According to CHGNet 0.3.0 (machine-learned potential), hexagonal GdCuCd(10-10) in P-62m (6.4-Å-thick slab) has a γ_surf of 0.80 J m⁻².